compound, space group, system, functional, remark, result
K2SrMgBi2, P-4m2, -, HSE06, -, lowest optical phonon at the zone centre (negative if imaginary) 46.32 cm⁻¹
In5PAs4, I-4m2, "(001) plane strained biaxially by +2.4%, remaining dimensions unchanged", SevenNet-l3i5+D3(BJ) (machine-learned potential), -, lowest optical phonon at the zone centre (negative if imaginary) 43.52 cm⁻¹
In2GaP3, Cmc21, -, PET-MAD-S 1.6 (machine-learned potential), -, elastic Debye temperature 325.6 K
Cd2Zn3S2Se3, R3m, (11-20)-plane biaxial strain: +2%, r2SCAN+D4, -, theoretical smallest direct gap 1.039 eV
AuTe2S, Cm, -, HISS, -, density of states within about 0.2 eV of the Fermi level 0.166 states/eV per atom; mean Fermi velocity 9.334 10⁵ m/s
SeO2, Ama2, -, HSE06, -, theoretical smallest direct gap 5.405 eV
Si2GeGa, Cm, -, HSE06, -, elastic Debye temperature 391.7 K
CuAgS4O10, P-1, -, r2SCAN+D3(BJ), doubtful: it relaxed to a cell whose proportions differ from the given one's by over 8%, shear modulus (Hill average) 4.76 GPa; Young's modulus (Hill average) 13.05 GPa; Poisson's ratio (Hill average) 0.369